Computed values

Calculations on a (101̄0)-oriented ScCuSi surface (P6̄2m) (half a plane of Cu termination above Si) with r2SCAN yield a work function of 4.4 eV.
Calculations on the (100) surface of PbLa3I3 (I4132) (ending in LaI over PbLaI) with r²SCAN+rVV10 yield a work function of 3.0 eV.